Computed values

HSE run on orthorhombic HfO2 (hafnium dioxide) (space group Pca21), O self-interstitial paired with a Ti atom occupying a Hf lattice site, charge -1, spin 1/2, about C1 symmetry, nucleus: O with 3 Hf at 2.06 to 2.15 Å, 2.44 Å from the atom with the most spin (remark: this charge is never the stable one; the electron may be partly the host's own) finished: atomic p spin population ρp (PAW sphere) = 0.031 electrons